DFT results

With r²SCAN on HSE06 geometries, we obtain for the O_N–Va_Al center in Al1 N1 (charge -1, spin 1/2, about C1 symmetry, nucleus: Al with 4 N at 1.87 to 1.90 Å, 1.87 Å from the atom with the most spin) (remark: the isotropic part lacks core polarization) an isotropic ²⁷Al hyperfine coupling a of -27.7 MHz and an axial ²⁷Al hyperfine coupling b (A∥ = a + 2b) of 0.71 MHz.
Calculations on Ge_Al in alpha-Al₂O₃ (space group R3̄c) (charge -2, spin 1/2, about C3 symmetry, nucleus: Al with 6 O at 1.78 to 2.00 Å, 4.04 Å from the atom with the most spin, mean of 3 alike) with DD-PBE0 on HSE06 geometries (remark: this charge is never the stable one; the isotropic part lacks core polarization) yield an isotropic ²⁷Al hyperfine coupling a of 2.66 MHz and an axial ²⁷Al hyperfine coupling b (A∥ = a + 2b) of 0.36 MHz.
With DD-PBE0 on HSE06 geometries, we obtain for Al_Hf in ordered Hf₀.₅Zr₀.₅O₂ (space group Pc) (polar orthorhombic phase, Hf and Zr in alternate (001) planes, charge 0, spin 1/2, about C1 symmetry, nucleus: Al with 6 O at 1.90 to 2.00 Å, part of the defect, 1.97 Å from the atom with the most spin) (remark: a lower, rearranged state exists; the isotropic part lacks core polarization) an isotropic ²⁷Al hyperfine coupling a of -24.4 MHz and an axial ²⁷Al hyperfine coupling b (A∥ = a + 2b) of 0.92 MHz.